When Ta diffusion along the bcc Mo Σ3[1-10](111) STGB is calculated with RPBE (remark: the same calculation in r2SCAN missed its lab check), the ΔE_seg (reference: most stable solute site in bulk Mo, negative = segregation favored) is 0.02 eV.